Computed values

At the r2SCAN meta-GGA level, ScCuGe (#216) shows a calculated band gap of 0.0 eV. At the AMSET without the carriers' screening of phonons (r²SCAN's bands fitted to HSE06's, with spin-orbit coupling) level, CuTeCl5 (C2) (temperature: 300, bands: hse06, carriers: electrons, doping: 19) shows a Seebeck coefficient with 10¹⁹ electrons per cm³ at 300 K by AMSET of -407 μV/K, a peak power factor with electrons at 300 K by AMSET of 8.0 μW/(cm K²), a peak power factor with electrons at 300 K by AMSET along the best axis of 23.5 μW/(cm K²), a ratio of the best axis's peak power factor with electrons at 300 K by AMSET to the worst axis's at that doping of 1000 and a peak figure of merit with electrons at 300 K for an assumed lattice of 0.21. According to r2SCAN meta-GGA, Sc2TeS (#194) has a shear modulus of 51 GPa and a Young's modulus of 128 GPa. According to r²SCAN+U, Cu3GeTa2NbO11 (C2/c) has a bulk modulus of 222 GPa. According to r²SCAN's bands fitted to HSE06's (with spin-orbit coupling), La3CuO6 (P2/m) has a band gap of the bands used, in HSE06 with spin-orbit coupling of 2.28 eV. At the r2SCAN meta-GGA level, Cs2Ag2GeTe4 (#72) (spin-unpolarized) shows a volume of 36 Å³ per atom. According to r2SCAN meta-GGA, Na4AgAu(110) surface (#124) has a work function of 2.5 eV. According to r2SCAN meta-GGA, DyTaN2 (Pnma) has a shear modulus of 155 GPa and a Young's modulus of 382 GPa. At the HSE06 hybrid DFT level, (NO)(SO2)(BF4) (#2) shows a calculated least direct gap of 3.18 eV. At the HSE06 hybrid DFT level, CaBe2N2 (#140) shows a calculated least direct gap of 3.79 eV. At the r2SCAN meta-GGA level, Sr3Al2O6(100) surface (#18) shows an ionization energy of 3.9 eV. At the r2SCAN meta-GGA level, VCr3SiB4 (#44) shows a bulk modulus of 295 GPa. According to Boltzmann equation in PET-MAD, on a structure that the potential relaxed and DFT didn't, Ca3Ga2Si3O12 (Ia-3d) (temperature: 600) has a mean lattice thermal conductivity at 600 K by the Boltzmann equation in a learned potential of 4.38 W/(m K), a lattice thermal conductivity in its best direction at 600 K by the Boltzmann equation in a learned potential of 4.38 W/(m K), a lattice thermal conductivity in its worst direction at 600 K by the Boltzmann equation in a learned potential of 4.38 W/(m K), a ratio of the best direction's lattice thermal conductivity to the worst's at 600 K by the Boltzmann equation in a learned potential of 1.00, a mean lattice thermal conductivity with one isotope of each element at 600 K by the Boltzmann equation in a learned potential of 4.39 W/(m K) and a mean width of the phonons, as a share of their frequency, at 600 K by the Boltzmann equation in a learned potential of 2.52 %. According to r2SCAN meta-GGA, HfSnC6 (#186) has an electronic permittivity of 6.42, a lowest optical vibration at Γ of 62 cm⁻¹, a highest vibration at Γ, with the longitudinal shift of 1966 cm⁻¹ and a mean frequency of the polar vibrations of 216 cm⁻¹. At the r2SCAN meta-GGA level, RaSc2O4 (#15) shows a magnetic moment of 0.0 μB per atom. According to Slack's formula on r²SCAN+U's elastic constants, CrWO4 (Cmmm) has a lattice thermal conductivity at 300 K by Slack's formula of 25.4 W/(m K). At the r²SCAN+rVV10 with independent particles and HSE06's gap level, InAlTe2IBr (#156) shows a spread of the onset of absorption between polarisations of 0.90 eV, an electronic permittivity by independent particles of 5.69, a limiting solar efficiency of a film 500 nm thick of 12.2 % and an absorption coefficient at 589 nm of 0.00 per μm. According to PBE0, HfO2 (#12) has a magnetic moment of 0.0 μB per atom. At the r2SCAN meta-GGA level, Ni13O14 (#148) shows a magnetic moment of 0.0 μB per atom. According to r²SCAN+rVV10, defect chalcopyrite MgGa2Se4(103) surface has a surface energy of 0.7 J/m². At the HSE06 hybrid DFT level, Li3Ba2NbN4 (#15) shows a volume of 15 Å³ per atom. At the DFT (PBEsol) level, AlHf2TaO8 (#121) shows a formation energy of -3.2 eV per atom. At the a learned potential, on a structure that the potential relaxed and DFT didn't level, Na2LiAu2 (#136) shows a volume by a learned potential, on a structure that it relaxed and DFT didn't of 20.80 Å³ per atom, a formation energy by a learned potential, on a structure that it relaxed and DFT didn't of -0.194 eV per atom and an energy above rivals by a learned potential, on a structure that it relaxed and DFT didn't of 92 meV per atom. At the r²SCAN+rVV10 level, the (01-12) surface of Sn3AsTe2 (P-3m1) shows a work function of 4.5 eV. At the Boltzmann equation in r²SCAN+U, with Pt's mass set to 106 level, MnPdPt2O6 (#65) (temperature: 300, mass of: Pt, mass: 106.0) (remark: without scattering by spins) shows a mean lattice thermal conductivity at 300 K by the Boltzmann equation in r2SCAN+U, with one element's mass changed of 28.06 W/(m K), a lattice thermal conductivity in its best direction at 300 K by the Boltzmann equation in r2SCAN+U, with one element's mass changed of 36.24 W/(m K), a lattice thermal conductivity in its worst direction at 300 K by the Boltzmann equation in r2SCAN+U, with one element's mass changed of 21.59 W/(m K), a ratio of the best direction's lattice thermal conductivity to the worst's at 300 K by the Boltzmann equation in r2SCAN+U, with one element's mass changed of 1.68, a mean lattice thermal conductivity with one isotope of each element at 300 K by the Boltzmann equation in r2SCAN+U, with one element's mass changed of 28.61 W/(m K) and a lattice thermal conductivity along a at 300 K by the Boltzmann equation in r2SCAN+U, with one element's mass changed of 26.35 W/(m K). At the r2SCAN meta-GGA level, Sr4BeAl7O3(BO3)8F (#146) shows a density of 2.74 g/cm³, an energy above competing phases of 42 meV/atom and a cohesive energy of 6.46 eV/atom. According to r²SCAN, from the optical spectrum, Sc3ZrTiN5 (#160) has a plasma energy of the free electrons of 4.85 eV. At the Meep, on r²SCAN+rVV10 level, AgAuIn2Te2Se2 (#5) shows a wire-grid extinction ratio at 248 nm of 39.9 dB and a wire-grid transmittance at 248 nm of 43 %. According to r2SCAN meta-GGA, LiPN2 (I-42d) has a bulk modulus of 145 GPa. According to Boltzmann equation in r²SCAN, with Mg's mass set to 6, MgNi3O7 (#173) (temperature: 300, mass of: Mg, mass: 6.0) has a share of the lattice thermal conductivity that is tunnelling between modes at 300 K by the Boltzmann equation in r2SCAN, with one element's mass changed of 2.19 %, a share of the heat-carrying phonons' scattering that is by four-phonon collisions at 300 K by the Boltzmann equation in r2SCAN, with one element's mass changed of 3.4 %, a free path beyond which half of the heat is carried at 300 K by the Boltzmann equation in r2SCAN, with one element's mass changed of 93.1 nm, a lattice thermal conductivity along a at 300 K by the Boltzmann equation in r2SCAN, with one element's mass changed of 37.60 W/(m K), a lattice thermal conductivity along b at 300 K by the Boltzmann equation in r2SCAN, with one element's mass changed of 37.60 W/(m K) and a lattice thermal conductivity along c at 300 K by the Boltzmann equation in r2SCAN, with one element's mass changed of 6.84 W/(m K). According to r²SCAN+U, KNiO2 (P-3m1) has a volume of 16 Å³ per atom. According to derived from AMSET without the carriers' screening of phonons (r²SCAN's bands fitted to HSE06's, with spin-orbit coupling), and from the phonons' Boltzmann equation (r²SCAN+rVV10), MgSb2 (#98) (temperature: 300) has a peak figure of merit with electrons at 900 K for the lattice scaled from 300 K of 2.10.